{"formula": "β-ZrBaF6", "case": "+3% biaxial strain in the (001) plane", "xc": "DD-r2SCANH", "calculated energy gap [eV]": 11.73}
{"formula": "Al2PtZr6", "sg": "P-62m", "xc": "HSE06", "calculated energy gap [eV]": 0.00}
{"formula": "BaPt5", "sg": "P6/mmm", "xc": "OFR2", "calculated energy gap [eV]": 0.00}
{"formula": "alpha-IrV", "sg": "Cmmm", "case": "-1% uniaxial strain along [100]", "xc": "SG4", "calculated energy gap [eV]": 0.00}